Computed values

## antimony replacing silicon at site 1 (surrounded by 1 Ni and 3 Si) in atomic plane 1 of sample 4 of an amorphous Ni0.50Si0.50 contact on silicon
PET-MAD (a learned potential, unrelaxed) results
segregation energy E_seg from the bulk: -0.532 eV

## reaction in which Al(PH2) inserts into the bond between H3C and SiH3
MP2 (Psi4) results
E(TS) − E(separated reactants) for insertion: 128.96 kJ mol⁻¹
reaction energy ΔE: -110.11 kJ mol⁻¹
singlet-triplet energy difference of the attacking reactant: 168.31 kJ mol⁻¹

## +4% strained Pt/Pt/Ru(0001) slab with adsorbed O atoms
PET-MAD (a learned potential) results
adsorption energy of atomic oxygen at 1/4 monolayer coverage: -1.98 eV
energy of adsorption of additional oxygen from 1/4 up to 1/2 monolayer coverage: -1.34 eV
adsorption energy of oxygen on increasing the coverage from 1/2 to 1 ML: -0.165 eV
ν_⊥(O) at 1/4 ML: 431 cm⁻¹

## a (10-13) grain boundary in Ru
LDA (CP2K, on a learned potential's structure) results
specific resistance AR: 0.3153 fΩ m²

## hydrogen migration via the Si¹⁺-O-Si⁴⁺ route in Si(110)/SiO2 interface model D (across path 16, ∠Si-O-Si = 140°)
r2SCAN (CP2K, on a learned potential's structure) results
reaction energy ΔE for the diffusion step: 0.139 eV
activation barrier E_a for the diffusion jump: 1.03 eV

## O/Pt/Cu/Pt(111) at -1% strain
r2SCAN (our DFT code, four layers) results
adsorption energy of atomic oxygen at 1/4 monolayer coverage: -0.80 eV
energy of adsorption of additional oxygen from 1/4 up to 1/2 monolayer coverage: -0.217 eV

## O/Th(111) adsorption system
the mean of r2SCAN and BEEF-vdW results
remark: may be unconverged
ΔWF at 1/4 ML coverage: 0.00 eV

## a-Ti0.50(Si,Ge)0.50/Si0.5Ge0.5 (contact sample 22, dopant: Sb on Ge, plane 4, site 3, NN: 2 Ge, 2 Si)
DFT-r2SCAN results
excess volume introduced by the dopant: 7.24 Å3
energy remaining after the dopant is removed: 0.00076 eV
absolute residual volume change after dopant removal: 0.18 Å3

## lead jump along the Si²⁺–O–Si⁴⁺ bridge at a rough interface between Si(001) and SiO2 (across 15, Si–O–Si angle of 142°)
r2SCAN (CP2K, on a learned potential's structure) results
reaction energy ΔE for the diffusion step: 0.479 eV
activation barrier E_a for the diffusion jump: 1.09 eV

## Cu Σ3(111) grain boundary (structure 2, 10-fold supercell) with O at interstitial site 1
PET-MAD (a learned potential, grain ang: 18, relaxed ang: 12) results
ΔE_seg per defect: -0.262 eV
grain-boundary energy γ_GB: 0.00306 J m⁻²
GB expansion e_GB: 0.121 Å

## reaction in which GeH(NH2) inserts into the bond between H3Si and SiH3
OrbMol (a learned potential, on PBE0 structures) results
E(TS) − E(separated reactants) for insertion: 65.38 kJ mol⁻¹
reaction energy ΔE: -96.90 kJ mol⁻¹
singlet-triplet energy difference of the attacking reactant: 181.42 kJ mol⁻¹

## O on Cu(111) under -1.5% strain
PET-MAD (a learned potential) results
adsorption energy of atomic oxygen at 1/4 monolayer coverage: -2.62 eV
energy of adsorption of additional oxygen from 1/4 up to 1/2 monolayer coverage: -1.14 eV
adsorption energy of oxygen on increasing the coverage from 1/2 to 1 ML: 0.598 eV
ν_⊥(O) at 1/4 ML: 494 cm⁻¹

## Na hopping along Si⁰-Si²⁺-O at a Si(001)/SiO2 interface, model A (entry 10: Si-Si 2.37 Å, Si-O-Si 138°)
HSE06 (VASP, on a learned potential's structure) results
reaction energy ΔE for the diffusion step: -1.97 eV
activation barrier E_a for the diffusion jump: 0.346 eV

## a (10-13) grain boundary in Ru with C in hole 2 and its roomy atom taken out
PET-MAD (a learned potential) results
ΔE_seg per defect: -0.0494 eV
grain-boundary energy γ_GB: 2.17 J m⁻²
GB expansion e_GB: 0.797 Å

## S hopping along Si⁰-Si²⁺-O at a Si(001)/SiO2 interface, model B (entry 30: Si-Si 2.37 Å, Si-O-Si 143°) at +1.0% strain with charge +1
PET-MAD (a learned potential) results
reaction energy ΔE for the diffusion step: 2.28 eV
activation barrier E_a for the diffusion jump: 3.15 eV

## reaction in which AlBr inserts into the bond between H3Si and SiH3
OrbMol (a learned potential, on PBE0 structures) results
E(TS) − E(separated reactants) for insertion: 136.05 kJ mol⁻¹
reaction energy ΔE: -57.91 kJ mol⁻¹
singlet-triplet energy difference of the attacking reactant: 117.28 kJ mol⁻¹